Formula, Case, Method, Remark, Result
bare Au(111), "ordered monolayer of the phosphonic acid C8H19O3P (R-PO(OH)2 → RPO3H* + ½ H2, R = octyl), 3.43 molecules per nm², 1 per cell", r2SCAN+rVV10 on rev-vdW-DF2 geometries, not checked against measurements; without the herringbone reconstruction, "average reaction energy per adsorbate (uncoated surface and gas as reference, negative = favourable) -1.13 eV; substrate workfunction (WF) before SAM deposition 5.26 eV"
Co impurity at the Sigma 11 (113) symmetric tilt boundary about [1-10] in fcc Ir, one solute atom per 0.86 nm², r²SCAN, only its sign was checked against measurements; may not be fully relaxed, "Rice-Wang change in work of separation per solute atom, solute left in its as-cleaved position (negative if embrittling) -0.16 eV; work of separation with solute minus that without, per area (solute not moved to another surface site after cleavage) -0.03 J m⁻²"
gas-phase formation of Al(SiH₃)Cl₂ and SiH₃Cl from AlCl₃ and Si₂H₆ by silylation, -, PBE0-D3(BJ)//ωB97X-D3(BJ), not checked against measurements, enthalpy change of the reaction at 298 K 50.2 kJ/mol
reaction 1/2 [RhCl(PF3)2]2(g) + 1/4 CH3OH(g) → Rh(s) + 2 PF3(g) + 1/4 CO(g) + HCl(g), -, r2SCAN+rVV10//rev-vdW-DF2, "this method missed its lab check, putting depositions too far uphill", electronic energy of reaction 2.07 eV; Gibbs free energy of reaction at 200 °C and 1 bar partial pressure of each gas -0.01 eV; Gibbs free energy of reaction at 300 °C and 1 bar partial pressure of each gas -0.39 eV; Gibbs free energy of reaction at 400 °C and 1 bar partial pressure of each gas -0.77 eV